A neutral La interstitial in La2H2Cl3I (P3m1) (32-atom cell) was studied in PBEsol+D3(BJ) (remark: doubtful: the moment doesn't fit the electron count, so bands are partly filled on this k-mesh), where its total spin magnetic moment of the cell equals 2.791 μB and its maximum site-projected spin moment equals 0.888 μB.
Within GGA-PBEsol, Rb2TcCl2Br4 (I4/mmm) is found to have a softest optical mode frequency at q = 0 (negative if unstable) of 25.71 cm^-1.
The (110) surface of Ti3GeC (Cmcm) (12.1 Å film) was studied in vdW-DF2 (remark: doubtful: it includes the strain energy of another functional's geometry), where its surface energy equals 2.02 J m-2.
MgAg₅Ga₆ (C2/m, #12) was studied in GGA-PBEsol, where its calculated energy gap equals 0.00 eV.
A (010) film of NbW2Mo (about 9 Å thick (on the ordered crystal's own axes)) was studied in GGA-PBEsol, where its WF equals 4.66 eV.
Within GGA-PBEsol, the (112̄0) surface plane of Cd₃ZnS₄ (R3m, #160) (d_slab = 10.1 Å) is found to have an electron affinity (EA) of 4.28 eV.
MgInSnBi (P4mm, #99) was studied in PET-MAD-S 1.6 (machine-learned potential) (remark: without LO-TO splitting), where its top zone-centre optical mode equals 183 cm^-1.
Within HSE06, Sn6Se4S (C2) is found to have an electronic density of states near the Fermi level (within about 0.4 eV) of 0.264 states/eV per atom.
Within LDA, PtZn₄Co₄ (Cm, #8) is found to have a net magnetic moment μ of 0.54 μB/atom.
Within GGA-PBEsol, CrIr2Rh (I-4m2) is found to have an electronic density of states near the Fermi level (within about 0.4 eV) of 0.965 states/eV per atom, an electron spin polarization in an energy window around E_F of 18.80 % and a maximum site-projected spin moment of 1.397 μB.
BaGeP2 (I-42d) was studied in HSE06, where its calculated energy gap equals 1.17 eV.
Within r²SCAN, a (0001) film of Fe2Al (about 10 Å thick ({111} on the underlying cubic axes), with Mn for the outermost Fe) is found to have a WF of 3.65 eV.